Computed values

- Hf3ScBi2As2 (space group P3m1): DFT (PBEsol) elastic stiffness coefficient c33 160.2 GPa, elastic stiffness coefficient c44 95.05 GPa, Poisson's ratio (Voigt–Reuss–Hill average) 0.279, longitudinal sound velocity vl (polycrystalline) 4.018 km/s, polycrystalline transverse sound velocity 2.224 km/s, ΘD (elastic) 262.9 K
- Mg₂Cd₃S₄Se (space group No. 119): DFT (r2SCAN) elastic stiffness coefficient c33 70.62 GPa, elastic stiffness coefficient c44 26.85 GPa, Poisson's ratio (Voigt–Reuss–Hill average) 0.361, longitudinal sound velocity vl (polycrystalline) 4.578 km/s, polycrystalline transverse sound velocity 2.136 km/s, ΘD (elastic) 244.9 K
- LiNbO3-type ZnSnO3 (space group R3c): DFT (PBEsol) elastic stiffness coefficient c33 246.7 GPa, elastic stiffness coefficient c44 71.23 GPa, Poisson's ratio (Voigt–Reuss–Hill average) 0.317, longitudinal sound velocity vl (polycrystalline) 6.462 km/s, polycrystalline transverse sound velocity 3.345 km/s, ΘD (elastic) 496.5 K
- RbMgLiTe2 (space group I-4m2): AM05 elastic stiffness coefficient c33 27.81 GPa, elastic stiffness coefficient c44 5.17 GPa, Poisson's ratio (Voigt–Reuss–Hill average) 0.274, longitudinal sound velocity vl (polycrystalline) 2.757 km/s, polycrystalline transverse sound velocity 1.538 km/s, ΘD (elastic) 160.3 K
- delafossite AgInO₂: optPBE-vdW elastic stiffness coefficient c33 278.4 GPa, elastic stiffness coefficient c44 10.35 GPa, Poisson's ratio (Voigt–Reuss–Hill average) 0.375
- Y₂RuZnC (space group No. 123): hybrid DFT (HSE06) elastic stiffness coefficient c33 414.0 GPa, elastic stiffness coefficient c44 51.93 GPa, Poisson's ratio (Voigt–Reuss–Hill average) 0.253, longitudinal sound velocity vl (polycrystalline) 5.782 km/s, polycrystalline transverse sound velocity 3.323 km/s, ΘD (elastic) 412.7 K
- RbTlSc2Se4 (space group P-6m2), on the lattice of RbTlSc2S4: DFT (PBEsol) elastic stiffness coefficient c33 139.5 GPa, elastic stiffness coefficient c44 50.38 GPa, Poisson's ratio (Voigt–Reuss–Hill average) 0.294, longitudinal sound velocity vl (polycrystalline) 4.449 km/s, polycrystalline transverse sound velocity 2.402 km/s, ΘD (elastic) 281.6 K
- RuIn2 (space group I4/mcm), on the lattice of RuSn2: hybrid DFT (HSE06) elastic stiffness coefficient c33 178.5 GPa, elastic stiffness coefficient c44 71.64 GPa, Poisson's ratio (Voigt–Reuss–Hill average) 0.119, longitudinal sound velocity vl (polycrystalline) 4.097 km/s, polycrystalline transverse sound velocity 2.694 km/s, ΘD (elastic) 327.6 K
- Ba2Mo2CO5 (space group P4/mmm): DFT (PBEsol) elastic stiffness coefficient c33 324.4 GPa, elastic stiffness coefficient c44 101.9 GPa, Poisson's ratio (Voigt–Reuss–Hill average) 0.253, longitudinal sound velocity vl (polycrystalline) 6.916 km/s, polycrystalline transverse sound velocity 3.977 km/s, ΘD (elastic) 557.2 K
- Hf₃ZrC₂Te₂ (space group No. 156): DFT (PBEsol) elastic stiffness coefficient c33 291.7 GPa, elastic stiffness coefficient c44 124.5 GPa, Poisson's ratio (Voigt–Reuss–Hill average) 0.221, longitudinal sound velocity vl (polycrystalline) 5.191 km/s, polycrystalline transverse sound velocity 3.106 km/s, ΘD (elastic) 396.4 K
- Hf₄MoGa (space group No. 124): DFT (PBEsol) elastic stiffness coefficient c33 186.6 GPa, elastic stiffness coefficient c44 59.17 GPa, Poisson's ratio (Voigt–Reuss–Hill average) 0.345, longitudinal sound velocity vl (polycrystalline) 3.921 km/s, polycrystalline transverse sound velocity 1.906 km/s, ΘD (elastic) 237.0 K
- Ba₆IrO (space group No. 162): DFT (r2SCAN) elastic stiffness coefficient c33 45.10 GPa, elastic stiffness coefficient c44 2.40 GPa, Poisson's ratio (Voigt–Reuss–Hill average) 0.338, longitudinal sound velocity vl (polycrystalline) 2.033 km/s, polycrystalline transverse sound velocity 1.007 km/s, ΘD (elastic) 92.37 K
- V₂NbCu₃ (space group No. 123): HSEsol elastic stiffness coefficient c33 258.1 GPa, elastic stiffness coefficient c44 115.0 GPa, Poisson's ratio (Voigt–Reuss–Hill average) 0.355, longitudinal sound velocity vl (polycrystalline) 5.637 km/s, polycrystalline transverse sound velocity 2.673 km/s, ΘD (elastic) 382.0 K
- Ta5Co (space group P4/mmm): DFT (PBEsol) elastic stiffness coefficient c33 285.7 GPa, elastic stiffness coefficient c44 58.70 GPa, Poisson's ratio (Voigt–Reuss–Hill average) 0.391, longitudinal sound velocity vl (polycrystalline) 4.197 km/s, polycrystalline transverse sound velocity 1.775 km/s, ΘD (elastic) 235.3 K
- Pb4CdS2Se3 (space group R-3m), on the lattice of Pb4MgS2Se3: DFT (PBEsol) elastic stiffness coefficient c33 87.55 GPa, elastic stiffness coefficient c44 36.72 GPa, Poisson's ratio (Voigt–Reuss–Hill average) 0.314, longitudinal sound velocity vl (polycrystalline) 3.503 km/s, polycrystalline transverse sound velocity 1.825 km/s, ΘD (elastic) 205.9 K
- CaAl₂Te₄ (space group No. 97): DFT (PBEsol) elastic stiffness coefficient c33 85.90 GPa, elastic stiffness coefficient c44 20.85 GPa, Poisson's ratio (Voigt–Reuss–Hill average) 0.275
- Sc₂FeAl₄Sn₂ (space group No. 139): DFT (r2SCAN) elastic stiffness coefficient c33 180.5 GPa, elastic stiffness coefficient c44 30.95 GPa, Poisson's ratio (Voigt–Reuss–Hill average) 0.270, longitudinal sound velocity vl (polycrystalline) 5.684 km/s, polycrystalline transverse sound velocity 3.189 km/s, ΘD (elastic) 397.0 K
- ScCu3P2 (space group P-3m1): DFT (PBEsol) elastic stiffness coefficient c33 159.6 GPa, elastic stiffness coefficient c44 40.20 GPa, Poisson's ratio (Voigt–Reuss–Hill average) 0.384, longitudinal sound velocity vl (polycrystalline) 5.410 km/s, polycrystalline transverse sound velocity 2.347 km/s, ΘD (elastic) 331.7 K
- Pt₅Sn₂ (space group No. 123): DFT (r2SCAN) elastic stiffness coefficient c33 246.4 GPa, elastic stiffness coefficient c44 78.80 GPa, Poisson's ratio (Voigt–Reuss–Hill average) 0.348, longitudinal sound velocity vl (polycrystalline) 4.136 km/s, polycrystalline transverse sound velocity 1.999 km/s, ΘD (elastic) 257.3 K
- BaAu₃Cu₂ (space group No. 191): HSEsol (remark: doubtful: it relaxed to a cell whose proportions differ from the given one's by over 8%) elastic stiffness coefficient c33 148.6 GPa, elastic stiffness coefficient c44 31.46 GPa, Poisson's ratio (Voigt–Reuss–Hill average) 0.374, longitudinal sound velocity vl (polycrystalline) 3.299 km/s, polycrystalline transverse sound velocity 1.479 km/s, ΘD (elastic) 185.2 K
- Al3CoNi (space group P3m1), on the lattice of Al3NiPt: DFT (PBEsol) elastic stiffness coefficient c33 204.5 GPa, elastic stiffness coefficient c44 70.93 GPa, Poisson's ratio (Voigt–Reuss–Hill average) 0.204, longitudinal sound velocity vl (polycrystalline) 6.472 km/s, polycrystalline transverse sound velocity 3.947 km/s, ΘD (elastic) 529.4 K
- MgHg₂ZnTe₄ (space group No. 82): DFT (PBEsol) elastic stiffness coefficient c33 55.74 GPa, elastic stiffness coefficient c44 21.09 GPa, Poisson's ratio (Voigt–Reuss–Hill average) 0.339, longitudinal sound velocity vl (polycrystalline) 3.124 km/s, polycrystalline transverse sound velocity 1.543 km/s, ΘD (elastic) 161.6 K
- LaBi (space group No. 123): DFT (PBEsol) elastic stiffness coefficient c33 101.3 GPa, elastic stiffness coefficient c44 1.98 GPa, Poisson's ratio (Voigt–Reuss–Hill average) 0.386
- Ti₂WCo₆Ni₃ (space group No. 160): DFT (PBEsol) elastic stiffness coefficient c33 476.2 GPa, elastic stiffness coefficient c44 111.2 GPa, Poisson's ratio (Voigt–Reuss–Hill average) 0.285, longitudinal sound velocity vl (polycrystalline) 6.485 km/s, polycrystalline transverse sound velocity 3.556 km/s, ΘD (elastic) 528.5 K